Calculations on the gas-phase reaction GaCpCl2 → GaCl2 + Cp with PBE0-D3(BJ) yield a shortest Ga-C distance to the leaving ligand in the reactant of 2.108 Å, a longest Ga-C distance to the leaving ligand in the reactant of 3.138 Å, a total Wiberg-Mayer bond order to the leaving ligand of 1.08, a Bader charge on the leaving ligand in the reactant of -0.34 e and an electronic dissociation energy to unrelaxed fragments of 292 kJ/mol.
Calculations on gaseous NMe3 (name: trimethylamine) with binary-encounter-Bethe (BEB) theory on Hartree-Fock orbitals with an ωB97M-V threshold (remark: not checked against measurements) yield a total electron-impact ionization cross section at 70 eV of 10.8 Å², a total electron-impact ionization cross section at 100 eV of 10.6 Å², a total electron-impact ionization cross section at 200 eV of 8.42 Å², a total electron-impact ionization cross section at 500 eV of 4.95 Å² and a total electron-impact ionization cross section at 1000 eV of 3.00 Å².
Calculations on the reaction SiHCl2* → SiCl2* + H* on Rh(111) with harmonic transition-state theory on r²SCAN+rVV10//rev-vdW-DF2 (remark: the same calculation in rev-vdW-DF2 missed its lab check on barriers; the saddle is mainly another motion than the bond's breaking; the slab's lower magnetic state isn't used) yield a log10 of the forward rate constant in s⁻¹ (200 °C) of 11.0, a log10 of the forward rate constant in s⁻¹ (300 °C) of 11.3, a log10 of the forward rate constant in s⁻¹ (400 °C) of 11.6 and a log10 of the backward rate constant in s⁻¹ (300 °C, per site at unit coverages) of 3.7.
With scalar-relativistic ωB97M-V, we obtain for the Cd + Pt system (two neutral atoms in free space) (lowest-energy electronic solution found, vs. two non-interacting atoms) (remark: not checked against measurements) an interaction energy (0.9 Å apart) of 464.3 eV and an interaction energy (1 Å apart) of 293.7 eV.
With optB88-vdW//r²SCAN+rVV10, we obtain for the reaction O-H* + MoCl5 → O-MoCl4* + HCl at a full inhibitor layer of (3-aminopropyl)triethoxysilane (bound by APTES + H* → SiC7H18NO2* + C2H6O; 1.4 per nm²) on amorphous SiO2 with 4.1 OH per nm² (1.45 nm² cell) (remark: not checked against measurements; one patch of a glass that a learned potential made; the slab has a lower form) a reaction energy (from the separated reactants to the adsorbed products) of -0.02 eV.
With CCSD(T)//ωB97X-D3(BJ), we obtain for the gas-phase dissociative electron attachment e⁻ + CS → C + S⁻ (remark: not checked against measurements) a thermochemical threshold energy at 0 K of 5.22 eV.
With rev-vdW-DF2//r²SCAN+rVV10, we obtain for the reaction Hf(CH3COO)2* + F* + CH3COOH(g) → Hf(CH3COO)3* + HF(g) at a top Hf atom (originally bonded to already come out onto the surface, 6.3 Å from its site, and has 6 F) on fluorinated (-111) surface of monoclinic HfO2 with 18.3 F atoms per nm² (restructured surface, 1.31 nm² supercell) (remark: not checked against measurements; crowded by its periodic images; includes a rearrangement of the surface; the surface has many rebuilt forms, and lower ones may exist; the surface is metastable, as it has a lower form) a reaction energy of the ligand's uptake of -0.34 eV.
Calculations on the aqueous cleavage of the Si-N bond of SiH2(NH2)-NHSiH3 (a cluster model of hydrogen-rich nitride or polysilazane) by water (3 further explicit waters, in pure water, associative path) with ωB97M-V/C-PCM//B3LYP-D4 (remark: this method missed its lab check) yield a Gibbs energy of the reactant complex relative to the separated reactants (25 °C) of 22.3 kJ/mol, a Gibbs energy of the first transition state relative to the separated reactants (Si-O forms, 25 °C) of 84.2 kJ/mol, a Gibbs energy of the first intermediate relative to the separated reactants (adduct, 25 °C) of -8.0 kJ/mol, a Gibbs energy of the second transition state relative to the separated reactants (H transfer, 25 °C) of 34.2 kJ/mol, a Gibbs energy of the second intermediate relative to the separated reactants (adduct, 25 °C) of 27.8 kJ/mol and a Gibbs energy of the third intermediate relative to the separated reactants (adduct, 25 °C) of 14.6 kJ/mol.
With CCSD(T)//PBE0-D3(BJ), we obtain for the gas-phase reaction SiCl3(NMe2) → SiCl2(NMe2) + Cl a bond dissociation enthalpy at 298 K of 458.1 kJ/mol.
Calculations on solid Hf(C5Me5)(BH4)3 (molecular crystal, space group P-1, 2 formula units per primitive cell, hypothetical packing copied from the Zr analogue) with rev-vdW-DF2 yield a density of 1.682 g/cm³.
Calculations on 1/6[11-2](111) slip in TiAl (space group P4/mmm) (2% biaxial compressive strain in the plane) with r²SCAN (remark: not checked against measurements; a lower, probably false magnetic state was set aside) yield a unstable stacking fault energy (relaxed only along the normal) of 333 mJ/m², a fraction of the slip at the energy's maximum (relaxed only along the normal) of 0.65 and a fault energy after the whole slip (relaxed only along the normal) of 216 mJ/m².
Calculations on the first transition state in the aqueous cleavage of the Ge-Si bond of Ge(OSiH3)(SiH3)2-SiH3 (a cluster model of SiGe under its native oxide) by OH⁻ (3 further explicit waters, etchant at 1 mol/L, associative path; at this point: Ge-O forms and H transfer) with ωB97M-V/SMD//B3LYP-D4 yield a Ge-Si Wiberg bond order (bond to the leaving group) of 0.96, an intrinsic atomic orbital charge on the central Ge of 0.31 e, an intrinsic atomic orbital charge on the leaving Si of 0.43 e and a Ge-O Wiberg bond order (forming bond) of 0.12.
With r²SCAN+rVV10, we obtain for a free-standing (001) film of 6 cation layers cut from tetragonal (P42/nmc) Hf0.5Zr0.5O2 (indexed on a 3.6 × 3.6 × 5.2 Å cell, Hf and Zr in alternate planes, at -1.5% biaxial strain, bare) (remark: not checked against measurements; the k-mesh can miss a band edge) an ionisation energy (mean of both faces) of 7.81 eV, an electron affinity (mean of both faces) of 3.60 eV and a calculated band gap (counting any surface states) of 4.2 eV.
Calculations on tellurium-site oxygen in α-MoTe2 with r²SCAN+rVV10 yield a Bader charge of the O atom (defect charge 0) of -1.10 e.
Calculations on the Sc + Kr system (two neutral atoms in free space) (lowest-energy electronic solution found, vs. two non-interacting atoms) with scalar-relativistic CCSD(T) (remark: not checked against measurements) yield an interaction energy (0.4 Å apart) of 2617.4 eV, an interaction energy (0.45 Å apart) of 1840.3 eV, an interaction energy (0.5 Å apart) of 1334.1 eV, an interaction energy (0.6 Å apart) of 766.0 eV, an interaction energy (0.7 Å apart) of 479.1 eV and an interaction energy (0.8 Å apart) of 312.2 eV.
Calculations on the Si recoil in Si (space group Fd-3m) (144-atom simulation box at 0 K, 4 bonded Si neighbours, knock-on along [-1 0.03 0.54] at 40° to the direction towards one of them, Si atom 3.7 Å forward along the recoil axis and 1.1 Å off it) with r²SCAN molecular dynamics yield a farthest excursion of the struck atom (after a recoil of 6.91 eV) of 1.68 Å, a farthest excursion of the struck atom (after a recoil of 8.29 eV) of 2.06 Å, a farthest excursion of the struck atom (after a recoil of 9.95 eV) of 2.44 Å, a farthest excursion of the struck atom (after a recoil of 11.9 eV) of 2.66 Å, a farthest excursion of the struck atom (after a recoil of 14.3 eV) of 2.82 Å and a farthest excursion of the struck atom (after a recoil of 17.2 eV) of 2.94 Å.